Relaxed structures from a DFT study of Pd at the coincidence interface of Cu(111) with two sheets of graphene

They can include metastable forms and reference structures, such as a clean host or a free molecule. Learned potentials proposed many of the starting structures, and made any amorphous part.

A periodic cell (C52Cu83Pd), relaxed in r2SCAN+rVV10 with the first 38 atoms held:
136
Lattice="7.5521 4.3602 0 -7.5521 4.3602 0 0 0 22.0995" pbc="T T T"
C -0.976 0.972 15.995
C 1.734 1.643 15.992
C 3.09 1.979 15.993
C -0.589 2.314 15.988
C 0.766 2.649 15.987
C -2.912 2.985 15.992
C -1.557 3.321 15.987
C 3.477 3.32 15.992
C -5.236 3.655 15.992
C 4.833 3.656 15.995
C -3.881 3.991 15.993
C 1.154 3.991 15.98
C 2.509 4.326 15.987
C -6.204 4.662 15.993
C -1.17 4.662 15.98
C 0.186 4.997 15.978
C 5.22 4.997 15.995
C -3.493 5.333 15.992
C -2.138 5.668 15.987
C 2.897 5.668 15.988
C 4.252 6.003 15.995
C 0.573 6.339 15.98
C 1.929 6.674 15.987
C -1.75 7.01 15.988
C -0.395 7.345 15.987
C -0.008 8.686 15.992
Cu -1.072 1.363 19.25
Cu 5.219 3.543 19.25
Cu 3.962 5.725 19.25
Cu 1.446 1.365 19.251
Cu -4.851 3.544 19.251
Cu -2.331 3.541 19.253
Cu 0.188 3.544 19.256
Cu 2.705 3.545 19.253
Cu -3.59 5.722 19.251
Cu -1.074 5.722 19.256
Cu 1.443 5.726 19.256
Cu 0.183 7.905 19.253
Cu -2.325 2.093 1.229
Cu 0.192 2.093 1.229
Cu 2.708 2.094 1.232
Cu -6.102 4.274 1.235
Cu -3.585 4.274 1.23
Cu -1.066 4.274 1.229
Cu 1.452 4.274 1.23
Cu 3.969 4.273 1.234
Cu 6.486 4.272 1.232
Cu -2.326 6.453 1.23
Cu 0.193 6.454 1.23
Cu 2.712 6.455 1.232
Cu -1.066 1.362 3.279
Cu 1.449 1.369 3.287
Cu -4.84 3.55 3.287
Cu -2.325 3.547 3.278
Cu 0.194 3.547 3.278
Cu 2.709 3.549 3.287
Cu 5.228 3.544 3.287
Cu -3.588 5.73 3.28
Cu -1.066 5.728 3.279
Cu 1.457 5.731 3.279
Cu 3.972 5.729 3.286
Cu 0.193 7.905 3.288
Cu 0.194 0.636 5.338
Cu -3.578 2.824 5.343
Cu -1.064 2.803 5.314
Cu 1.45 2.825 5.345
Cu 3.966 2.824 5.338
Cu -4.845 5.005 5.339
Cu -2.34 5.011 5.314
Cu 0.212 5.012 5.314
Cu 2.717 5.006 5.338
Cu 5.23 4.996 5.337
Cu -1.064 7.177 5.345
Cu 1.458 7.185 5.339
Cu -2.339 2.067 7.394
Cu 0.22 2.068 7.397
Cu 2.718 2.097 7.392
Cu -6.095 4.279 7.393
Cu -3.616 4.277 7.397
Pd -1.059 4.279 7.419
Cu 1.496 4.276 7.398
Cu 3.975 4.278 7.39
Cu 6.492 4.28 7.39
Cu -2.336 6.491 7.398
Cu 0.216 6.493 7.399
Cu 2.714 6.458 7.391
Cu -1.062 1.378 9.426
Cu 1.466 1.369 9.439
Cu -4.85 3.545 9.437
Cu 2.726 3.543 9.436
Cu 5.236 3.563 9.434
Cu -3.575 5.729 9.432
Cu 1.453 5.729 9.431
Cu 3.963 5.725 9.431
Cu 0.197 7.925 9.438
Cu -2.356 3.533 9.483
Cu 0.23 3.534 9.487
Cu -1.061 5.769 9.488
C 0.308 1.294 12.698
C 1.663 1.63 12.693
C -2.016 1.965 12.705
C -0.66 2.301 12.699
C -4.339 2.637 12.699
C -2.984 2.972 12.699
C 2.051 2.972 12.694
C 3.405 3.308 12.699
C -5.308 3.643 12.693
C -0.273 3.642 12.69
C 1.082 3.978 12.691
C 6.117 3.978 12.704
C -2.597 4.313 12.691
C -1.241 4.649 12.689
C 3.793 4.649 12.704
C -4.921 4.984 12.692
C 5.149 4.984 12.708
C -3.565 5.32 12.691
C 1.47 5.32 12.691
C 2.825 5.656 12.7
C -0.854 5.991 12.688
C 0.501 6.326 12.69
C -3.178 6.662 12.696
C -1.823 6.997 12.697
C 0.889 7.667 12.693
C -0.08 8.673 12.699
Cu 0.187 0.637 21.284
Cu -3.59 2.817 21.283
Cu -1.072 2.817 21.283
Cu 1.446 2.817 21.285
Cu 3.962 2.817 21.284
Cu -4.849 4.997 21.284
Cu -2.332 4.997 21.284
Cu 0.187 4.998 21.286
Cu 2.705 4.998 21.285
Cu 5.221 4.997 21.282
Cu -1.073 7.178 21.284
Cu 1.445 7.179 21.286

A periodic cell (C52Cu83Pd), relaxed in r2SCAN+rVV10 with the first 38 atoms held:
136
Lattice="7.5521 4.3602 0 -7.5521 4.3602 0 0 0 22.0995" pbc="T T T"
C -0.976 0.972 15.995
C 1.734 1.643 15.992
C 3.09 1.979 15.993
C -0.589 2.314 15.988
C 0.766 2.649 15.987
C -2.912 2.985 15.992
C -1.557 3.321 15.987
C 3.477 3.32 15.992
C -5.236 3.655 15.992
C 4.833 3.656 15.995
C -3.881 3.991 15.993
C 1.154 3.991 15.98
C 2.509 4.326 15.987
C -6.204 4.662 15.993
C -1.17 4.662 15.98
C 0.186 4.997 15.978
C 5.22 4.997 15.995
C -3.493 5.333 15.992
C -2.138 5.668 15.987
C 2.897 5.668 15.988
C 4.252 6.003 15.995
C 0.573 6.339 15.98
C 1.929 6.674 15.987
C -1.75 7.01 15.988
C -0.395 7.345 15.987
C -0.008 8.686 15.992
Cu -1.072 1.363 19.25
Cu 5.219 3.543 19.25
Cu 3.962 5.725 19.25
Cu 1.446 1.365 19.251
Cu -4.851 3.544 19.251
Cu -2.331 3.541 19.253
Cu 0.188 3.544 19.256
Cu 2.705 3.545 19.253
Cu -3.59 5.722 19.251
Cu -1.074 5.722 19.256
Cu 1.443 5.726 19.256
Cu 0.183 7.905 19.253
Cu -2.329 2.092 1.228
Cu 0.189 2.092 1.236
Cu 2.706 2.089 1.232
Cu -6.106 4.272 1.229
Cu -3.587 4.272 1.229
Cu -1.068 4.273 1.233
Cu 1.448 4.271 1.231
Cu 3.964 4.271 1.228
Cu 6.48 4.274 1.232
Cu -2.329 6.452 1.236
Cu 0.188 6.453 1.231
Cu 2.706 6.452 1.228
Cu -1.074 1.366 3.287
Cu 1.446 1.361 3.288
Cu -4.848 3.545 3.278
Cu -2.325 3.547 3.279
Cu 0.191 3.545 3.288
Cu 2.705 3.538 3.279
Cu 5.219 3.545 3.287
Cu -3.588 5.721 3.288
Cu -1.068 5.726 3.288
Cu 1.445 5.724 3.278
Cu 3.964 5.724 3.277
Cu 0.182 7.907 3.279
Cu 0.183 0.641 5.339
Cu -3.571 2.828 5.312
Cu -1.065 2.821 5.339
Cu 1.448 2.811 5.34
Cu 3.964 2.811 5.339
Cu -4.846 4.992 5.345
Cu -2.323 5 5.339
Cu 0.192 5 5.345
Cu 2.705 4.977 5.312
Cu 5.218 5 5.343
Cu -1.076 7.181 5.339
Cu 1.428 7.188 5.313
Cu -2.288 2.091 7.395
Cu 0.192 2.093 7.393
Cu 2.709 2.093 7.393
Cu 1.43 4.24 7.398
Cu 3.987 4.241 7.395
Cu -6.12 4.306 7.398
Cu -3.568 4.306 7.398
Cu -1.068 4.272 7.394
Cu 6.486 4.272 7.39
Cu -2.326 6.452 7.393
Cu 0.153 6.451 7.398
Pd 2.708 6.453 7.416
Cu -1.06 1.36 9.433
Cu 1.45 1.377 9.439
Cu -2.333 3.542 9.429
Cu 0.179 3.54 9.438
Cu 2.709 3.546 9.43
Cu 5.237 3.539 9.434
Cu -3.586 5.734 9.439
Cu -1.077 5.719 9.438
Cu 0.194 7.905 9.43
Cu -4.846 3.581 9.486
Cu 1.418 5.705 9.485
Cu 3.997 5.704 9.48
C -0.018 0.011 12.7
C 0.37 1.353 12.699
C 1.725 1.688 12.694
C -1.953 2.024 12.708
C -0.598 2.359 12.702
C -4.277 2.695 12.695
C -2.921 3.03 12.7
C 2.113 3.03 12.694
C 3.468 3.366 12.7
C -5.246 3.701 12.69
C -0.211 3.701 12.693
C 1.144 4.036 12.692
C 6.179 4.036 12.707
C -2.535 4.372 12.695
C -1.179 4.707 12.694
C 3.856 4.707 12.705
C -4.858 5.043 12.693
C 5.211 5.043 12.711
C -3.503 5.378 12.694
C 1.532 5.378 12.688
C 2.888 5.714 12.697
C -0.792 6.049 12.692
C 0.563 6.384 12.69
C -3.116 6.72 12.699
C -1.761 7.055 12.7
C 0.95 7.726 12.692
Cu 0.184 0.638 21.284
Cu -3.592 2.816 21.282
Cu -1.073 2.816 21.285
Cu 1.444 2.815 21.286
Cu 3.962 2.814 21.284
Cu -4.85 4.996 21.283
Cu -2.333 4.996 21.286
Cu 0.185 4.996 21.286
Cu 2.702 4.996 21.283
Cu 5.219 4.996 21.281
Cu -1.075 7.177 21.285
Cu 1.442 7.178 21.284

A slab (C52Cu83Pd), relaxed in r2SCAN+rVV10 with the first 38 atoms held:
136
Lattice="7.5521 4.3602 0 -7.5521 4.3602 0 0 0 31.86" pbc="T T F"
C -0.976 0.972 9.832
C 1.734 1.643 9.83
C 3.09 1.979 9.83
C -0.589 2.314 9.825
C 0.766 2.649 9.824
C -2.912 2.985 9.829
C -1.557 3.321 9.824
C 3.477 3.32 9.829
C -5.236 3.655 9.83
C 4.833 3.656 9.832
C -3.881 3.991 9.83
C 1.154 3.991 9.818
C 2.509 4.326 9.824
C -6.204 4.662 9.83
C -1.17 4.662 9.818
C 0.186 4.997 9.815
C 5.22 4.997 9.832
C -3.493 5.333 9.83
C -2.138 5.668 9.824
C 2.897 5.668 9.825
C 4.252 6.003 9.832
C 0.573 6.339 9.818
C 1.929 6.674 9.824
C -1.75 7.01 9.825
C -0.395 7.345 9.824
C -0.008 8.686 9.829
Cu -1.072 1.363 13.087
Cu 1.446 1.365 13.088
Cu -4.851 3.544 13.088
Cu -2.331 3.541 13.09
Cu 0.188 3.544 13.093
Cu 2.705 3.545 13.09
Cu 5.219 3.543 13.087
Cu -3.59 5.722 13.088
Cu -1.074 5.722 13.093
Cu 1.443 5.726 13.093
Cu 3.962 5.725 13.087
Cu 0.183 7.905 13.09
C 0.294 1.335 6.468
C 1.649 1.671 6.468
C -2.03 2.006 6.468
C -0.675 2.341 6.467
C -4.354 2.677 6.468
C -2.998 3.012 6.468
C 2.037 3.012 6.467
C 3.392 3.348 6.468
C -5.322 3.683 6.468
C -0.287 3.683 6.466
C 1.068 4.018 6.466
C 6.103 4.018 6.468
C -2.611 4.354 6.467
C 7.459 4.354 6.468
C -1.255 4.689 6.466
C 3.779 4.689 6.468
C -4.935 5.025 6.468
C 5.135 5.024 6.468
C -3.579 5.36 6.468
C 1.456 5.36 6.466
C 2.811 5.695 6.467
C -0.868 6.031 6.466
C 0.487 6.366 6.466
C -3.192 6.701 6.468
C -1.836 7.037 6.467
C 0.875 7.708 6.467
Cu 0.184 0.637 15.125
Cu -3.592 2.816 15.124
Cu -1.075 2.816 15.126
Cu 1.444 2.816 15.126
Cu 3.961 2.815 15.125
Cu -4.85 4.997 15.125
Cu -2.334 4.996 15.126
Cu 0.185 4.996 15.128
Cu 2.702 4.997 15.126
Cu 5.219 4.996 15.123
Cu -1.075 7.177 15.125
Cu 1.442 7.177 15.126
Cu -2.328 2.092 17.175
Cu 0.189 2.093 17.177
Cu 2.707 2.093 17.176
Cu -6.104 4.273 17.176
Cu -3.587 4.272 17.175
Cu -1.069 4.272 17.177
Cu 1.448 4.272 17.177
Cu 3.966 4.272 17.176
Cu 6.482 4.273 17.176
Cu -2.328 6.453 17.177
Cu 0.189 6.453 17.177
Cu 2.706 6.453 17.176
Cu -1.07 1.365 19.234
Cu 1.447 1.365 19.231
Cu -4.847 3.545 19.232
Cu -2.33 3.544 19.23
Cu 0.188 3.545 19.235
Cu 2.705 3.546 19.234
Cu 5.223 3.545 19.234
Cu -3.589 5.725 19.231
Cu -1.072 5.725 19.234
Cu 1.446 5.725 19.231
Cu 3.964 5.725 19.23
Cu 0.187 7.905 19.231
Cu 0.192 0.637 21.29
Cu -3.587 2.819 21.288
Cu -1.071 2.819 21.29
Cu 1.449 2.818 21.29
Cu 3.965 2.818 21.29
Cu -4.845 4.999 21.288
Cu -2.331 4.998 21.29
Cu 0.19 5.001 21.29
Cu 2.707 5.003 21.29
Cu 5.224 5.001 21.289
Cu -1.067 7.179 21.29
Cu 1.448 7.179 21.288
Cu -2.33 2.096 23.344
Cu 0.189 2.094 23.336
Cu 2.709 2.089 23.344
Cu -6.107 4.277 23.341
Cu -3.579 4.277 23.341
Cu -1.065 4.275 23.337
Cu 1.451 4.272 23.336
Cu 3.967 4.272 23.336
Cu 6.483 4.275 23.336
Cu 2.709 6.448 23.341
Cu -2.324 6.455 23.336
Cu 0.195 6.456 23.345
Cu -1.072 1.367 25.379
Cu 1.426 1.399 25.389
Cu -2.288 3.548 25.39
Cu 0.189 3.545 25.375
Cu 2.706 3.543 25.379
Cu 5.223 3.546 25.375
Cu -1.067 5.727 25.378
Cu 1.429 5.691 25.39
Cu 3.983 5.69 25.389
Cu -3.565 5.759 25.39
Cu 0.149 7.907 25.39
Pd -4.845 3.546 25.48

A slab (C52Cu83Pd), relaxed in r2SCAN+rVV10 with the first 38 atoms held:
136
Lattice="7.5521 4.3602 0 -7.5521 4.3602 0 0 0 31.86" pbc="T T F"
C -0.976 0.972 9.832
C 1.734 1.643 9.83
C 3.09 1.979 9.83
C -0.589 2.314 9.825
C 0.766 2.649 9.824
C -2.912 2.985 9.829
C -1.557 3.321 9.824
C 3.477 3.32 9.829
C -5.236 3.655 9.83
C 4.833 3.656 9.832
C -3.881 3.991 9.83
C 1.154 3.991 9.818
C 2.509 4.326 9.824
C -6.204 4.662 9.83
C -1.17 4.662 9.818
C 0.186 4.997 9.815
C 5.22 4.997 9.832
C -3.493 5.333 9.83
C -2.138 5.668 9.824
C 2.897 5.668 9.825
C 4.252 6.003 9.832
C 0.573 6.339 9.818
C 1.929 6.674 9.824
C -1.75 7.01 9.825
C -0.395 7.345 9.824
C -0.008 8.686 9.829
Cu -1.072 1.363 13.087
Cu 1.446 1.365 13.088
Cu -4.851 3.544 13.088
Cu -2.331 3.541 13.09
Cu 0.188 3.544 13.093
Cu 2.705 3.545 13.09
Cu 5.219 3.543 13.087
Cu -3.59 5.722 13.088
Cu -1.074 5.722 13.093
Cu 1.443 5.726 13.093
Cu 3.962 5.725 13.087
Cu 0.183 7.905 13.09
C 0.304 1.263 6.468
C 1.66 1.599 6.468
C -2.02 1.934 6.468
C -0.664 2.27 6.467
C -4.343 2.605 6.468
C -2.988 2.94 6.468
C 2.047 2.94 6.467
C 3.402 3.276 6.468
C -5.312 3.611 6.468
C -0.277 3.611 6.466
C 1.079 3.946 6.466
C 6.114 3.946 6.468
C -2.601 4.282 6.467
C -1.245 4.617 6.466
C 3.79 4.617 6.468
C -4.924 4.953 6.468
C 5.145 4.953 6.468
C -3.569 5.288 6.468
C 1.466 5.288 6.466
C 2.821 5.623 6.467
C -0.858 5.959 6.466
C 0.498 6.294 6.466
C -3.181 6.63 6.468
C -1.826 6.965 6.467
C 0.885 7.636 6.467
C -0.083 8.642 6.468
Cu 0.184 0.638 15.126
Cu -3.593 2.816 15.124
Cu -1.074 2.816 15.127
Cu 1.444 2.816 15.128
Cu 3.961 2.815 15.126
Cu -4.851 4.996 15.125
Cu -2.333 4.996 15.127
Cu 0.184 4.997 15.128
Cu 2.702 4.996 15.125
Cu 5.219 4.997 15.123
Cu -1.076 7.177 15.127
Cu 1.442 7.178 15.125
Cu -2.329 2.093 17.174
Cu 0.188 2.092 17.181
Cu 2.706 2.089 17.178
Cu -6.106 4.273 17.175
Cu -3.587 4.272 17.175
Cu -1.068 4.274 17.178
Cu 1.448 4.271 17.176
Cu 3.964 4.271 17.174
Cu 6.479 4.274 17.177
Cu -2.329 6.452 17.181
Cu 0.188 6.454 17.176
Cu 2.706 6.452 17.173
Cu -1.074 1.367 19.238
Cu 1.446 1.362 19.238
Cu -4.847 3.546 19.227
Cu -2.324 3.548 19.229
Cu 0.191 3.546 19.238
Cu 2.705 3.539 19.229
Cu 5.219 3.547 19.238
Cu -3.588 5.722 19.238
Cu -1.068 5.728 19.238
Cu 1.446 5.725 19.227
Cu 3.965 5.725 19.227
Cu 0.182 7.909 19.229
Cu 0.183 0.642 21.294
Cu -3.569 2.83 21.266
Cu -1.064 2.823 21.294
Cu 1.448 2.813 21.294
Cu 3.965 2.813 21.294
Cu -4.845 4.994 21.3
Cu -2.322 5.003 21.294
Cu 0.193 5.002 21.299
Cu 2.706 4.979 21.266
Cu 5.22 5.002 21.299
Cu -1.075 7.183 21.294
Cu 1.43 7.19 21.266
Cu -2.287 2.093 23.357
Cu 0.192 2.094 23.354
Cu 2.709 2.095 23.353
Cu 1.431 4.242 23.357
Cu 3.988 4.242 23.357
Cu -6.119 4.308 23.357
Cu -3.566 4.309 23.357
Cu -1.066 4.275 23.353
Cu 6.486 4.274 23.353
Cu -2.325 6.455 23.354
Cu 0.154 6.454 23.357
Pd 2.71 6.455 23.372
Cu -1.06 1.361 25.404
Cu 1.45 1.376 25.405
Cu -2.33 3.545 25.396
Cu 0.181 3.542 25.403
Cu 2.707 3.55 25.397
Cu 5.234 3.543 25.405
Cu -4.844 3.582 25.448
Cu -3.587 5.737 25.404
Cu -1.077 5.721 25.403
Cu 1.418 5.709 25.447
Cu 3.997 5.709 25.448
Cu 0.193 7.905 25.397

A slab (C52Cu84Pd), relaxed in r2SCAN+rVV10 with the first 38 atoms held:
137
Lattice="7.5521 4.3602 0 -7.5521 4.3602 0 0 0 31.86" pbc="T T F"
C -0.976 0.972 9.832
C 1.734 1.643 9.83
C 3.09 1.979 9.83
C -0.589 2.314 9.825
C 0.766 2.649 9.824
C -2.912 2.985 9.829
C -1.557 3.321 9.824
C 3.477 3.32 9.829
C -5.236 3.655 9.83
C 4.833 3.656 9.832
C -3.881 3.991 9.83
C 1.154 3.991 9.818
C 2.509 4.326 9.824
C -6.204 4.662 9.83
C -1.17 4.662 9.818
C 0.186 4.997 9.815
C 5.22 4.997 9.832
C -3.493 5.333 9.83
C -2.138 5.668 9.824
C 2.897 5.668 9.825
C 4.252 6.003 9.832
C 0.573 6.339 9.818
C 1.929 6.674 9.824
C -1.75 7.01 9.825
C -0.395 7.345 9.824
C -0.008 8.686 9.829
Cu -1.072 1.363 13.087
Cu 1.446 1.365 13.088
Cu -4.851 3.544 13.088
Cu -2.331 3.541 13.09
Cu 0.188 3.544 13.093
Cu 2.705 3.545 13.09
Cu 5.219 3.543 13.087
Cu -3.59 5.722 13.088
Cu -1.074 5.722 13.093
Cu 1.443 5.726 13.093
Cu 3.962 5.725 13.087
Cu 0.183 7.905 13.09
Pd -0.084 6.21 4.287
C -0.785 6.035 6.34
C 0.589 6.375 6.34
C -1.168 4.684 6.427
C 1.558 5.358 6.425
C -1.753 7.052 6.426
C 0.972 7.726 6.427
C 0 0.004 6.492
C 0.387 1.342 6.528
C 1.742 1.677 6.518
C -1.938 2.013 6.519
C -0.582 2.348 6.528
C -4.261 2.683 6.477
C -2.908 3.016 6.497
C 2.129 3.018 6.514
C 3.483 3.355 6.499
C -5.226 3.693 6.468
C -0.195 3.686 6.491
C 1.162 4.022 6.487
C 6.195 4.028 6.49
C -2.521 4.358 6.468
C 3.873 4.695 6.5
C -4.84 5.034 6.496
C 5.228 5.032 6.516
C -3.487 5.367 6.476
C 2.907 5.7 6.471
C -3.102 6.71 6.471
Cu 0.185 0.638 15.126
Cu -3.592 2.817 15.125
Cu -1.074 2.816 15.127
Cu 1.445 2.817 15.127
Cu 3.962 2.816 15.126
Cu -4.85 4.997 15.126
Cu -2.333 4.996 15.127
Cu 0.185 4.997 15.129
Cu 2.703 4.997 15.127
Cu 5.22 4.997 15.124
Cu -1.074 7.178 15.127
Cu 1.443 7.178 15.127
Cu -2.328 2.093 17.176
Cu 0.19 2.093 17.177
Cu 2.708 2.093 17.177
Cu -6.104 4.274 17.177
Cu -3.586 4.273 17.177
Cu -1.069 4.273 17.178
Cu 1.449 4.273 17.178
Cu 3.966 4.273 17.176
Cu 6.483 4.274 17.176
Cu -2.327 6.453 17.177
Cu 0.19 6.454 17.178
Cu 2.707 6.453 17.177
Cu -1.07 1.366 19.234
Cu 1.448 1.366 19.234
Cu -4.846 3.546 19.234
Cu -2.328 3.546 19.234
Cu 0.189 3.546 19.234
Cu 2.707 3.546 19.234
Cu 5.224 3.546 19.233
Cu -3.587 5.726 19.234
Cu -1.07 5.726 19.234
Cu 1.448 5.726 19.234
Cu 3.965 5.726 19.233
Cu 0.189 7.907 19.234
Cu 0.189 0.64 21.291
Cu -3.587 2.82 21.291
Cu -1.069 2.82 21.291
Cu 1.448 2.82 21.291
Cu 3.965 2.82 21.291
Cu -4.846 5 21.291
Cu -2.328 5 21.291
Cu 0.189 5 21.291
Cu 2.707 5 21.291
Cu 5.224 5 21.291
Cu -1.07 7.18 21.291
Cu 1.448 7.18 21.291
Cu -2.323 2.096 23.342
Cu 0.194 2.096 23.342
Cu 2.711 2.096 23.342
Cu -6.099 4.276 23.342
Cu -3.582 4.276 23.342
Cu -1.065 4.276 23.343
Cu 1.453 4.276 23.343
Cu 3.97 4.276 23.342
Cu 6.487 4.276 23.342
Cu -2.323 6.456 23.342
Cu 0.194 6.456 23.343
Cu 2.711 6.456 23.342
Cu -1.065 1.369 25.381
Cu 1.452 1.369 25.381
Cu -4.842 3.549 25.381
Cu -2.324 3.549 25.381
Cu 0.193 3.549 25.381
Cu 2.711 3.549 25.381
Cu 5.228 3.549 25.381
Cu -3.583 5.729 25.381
Cu -1.065 5.729 25.381
Cu 1.452 5.729 25.381
Cu 3.969 5.729 25.381
Cu 0.193 7.909 25.381

A slab (C52Cu84Pd), relaxed in r2SCAN+rVV10 with the first 38 atoms held:
137
Lattice="7.5521 4.3602 0 -7.5521 4.3602 0 0 0 31.86" pbc="T T F"
C -0.976 0.972 9.832
C 1.734 1.643 9.83
C 3.09 1.979 9.83
C -0.589 2.314 9.825
C 0.766 2.649 9.824
C -2.912 2.985 9.829
C -1.557 3.321 9.824
C 3.477 3.32 9.829
C -5.236 3.655 9.83
C 4.833 3.656 9.832
C -3.881 3.991 9.83
C 1.154 3.991 9.818
C 2.509 4.326 9.824
C -6.204 4.662 9.83
C -1.17 4.662 9.818
C 0.186 4.997 9.815
C 5.22 4.997 9.832
C -3.493 5.333 9.83
C -2.138 5.668 9.824
C 2.897 5.668 9.825
C 4.252 6.003 9.832
C 0.573 6.339 9.818
C 1.929 6.674 9.824
C -1.75 7.01 9.825
C -0.395 7.345 9.824
C -0.008 8.686 9.829
Cu -1.072 1.363 13.087
Cu 1.446 1.365 13.088
Cu -4.851 3.544 13.088
Cu -2.331 3.541 13.09
Cu 0.188 3.544 13.093
Cu 2.705 3.545 13.09
Cu 5.219 3.543 13.087
Cu -3.59 5.722 13.088
Cu -1.074 5.722 13.093
Cu 1.443 5.726 13.093
Cu 3.962 5.725 13.087
Cu 0.183 7.905 13.09
Pd 1.336 4.691 4.287
C 1.137 4.009 6.339
C 1.529 5.369 6.339
C 2.116 3.002 6.427
C -0.228 3.679 6.424
C 2.894 5.699 6.425
C 0.551 6.377 6.425
C 0.364 1.335 6.476
C 1.722 1.667 6.468
C -1.96 2.005 6.499
C -0.606 2.339 6.47
C -4.279 2.679 6.47
C -2.925 3.013 6.498
C 3.466 3.345 6.491
C -5.25 3.683 6.476
C 6.175 4.019 6.518
C -2.54 4.354 6.513
C 7.529 4.357 6.496
C -1.187 4.69 6.486
C 3.854 4.688 6.489
C -4.862 5.021 6.496
C 5.206 5.024 6.515
C -3.508 5.359 6.517
C -0.8 6.033 6.489
C -3.121 6.701 6.527
C -1.765 7.038 6.527
C 0.945 7.712 6.467
Cu 0.185 0.638 15.126
Cu -3.592 2.817 15.126
Cu -1.074 2.816 15.127
Cu 1.445 2.817 15.127
Cu 3.961 2.816 15.126
Cu -4.85 4.997 15.126
Cu -2.333 4.996 15.127
Cu 0.185 4.997 15.129
Cu 2.703 4.997 15.127
Cu 5.22 4.997 15.124
Cu -1.074 7.177 15.127
Cu 1.443 7.178 15.127
Cu -2.328 2.093 17.176
Cu 0.19 2.093 17.177
Cu 2.708 2.093 17.177
Cu -6.104 4.274 17.177
Cu -3.587 4.273 17.177
Cu -1.069 4.273 17.178
Cu 1.449 4.273 17.178
Cu 3.966 4.273 17.176
Cu 6.483 4.274 17.176
Cu -2.327 6.453 17.177
Cu 0.19 6.454 17.178
Cu 2.707 6.453 17.177
Cu -1.07 1.366 19.233
Cu 1.448 1.366 19.234
Cu -4.846 3.546 19.234
Cu -2.329 3.546 19.234
Cu 0.189 3.546 19.234
Cu 2.707 3.546 19.234
Cu 5.224 3.546 19.233
Cu -3.587 5.726 19.234
Cu -1.07 5.726 19.234
Cu 1.448 5.726 19.234
Cu 3.965 5.726 19.233
Cu 0.189 7.907 19.234
Cu 0.189 0.639 21.291
Cu -3.587 2.819 21.291
Cu -1.07 2.819 21.291
Cu 1.448 2.819 21.291
Cu 3.965 2.819 21.291
Cu -4.846 5 21.291
Cu -2.328 4.999 21.291
Cu 0.189 5 21.291
Cu 2.706 5 21.291
Cu 5.224 5 21.291
Cu -1.07 7.18 21.291
Cu 1.447 7.18 21.291
Cu -2.324 2.096 23.342
Cu 0.194 2.096 23.342
Cu 2.711 2.095 23.342
Cu -6.1 4.276 23.342
Cu -3.582 4.276 23.342
Cu -1.065 4.276 23.342
Cu 1.452 4.276 23.342
Cu 3.97 4.276 23.342
Cu 6.487 4.276 23.342
Cu -2.324 6.456 23.342
Cu 0.194 6.456 23.342
Cu 2.711 6.456 23.342
Cu -1.066 1.368 25.381
Cu 1.451 1.368 25.381
Cu -4.842 3.548 25.381
Cu -2.325 3.548 25.381
Cu 0.193 3.548 25.381
Cu 2.71 3.548 25.381
Cu 5.227 3.548 25.381
Cu -3.583 5.729 25.381
Cu -1.066 5.729 25.381
Cu 1.451 5.729 25.381
Cu 3.969 5.729 25.381
Cu 0.193 7.909 25.381
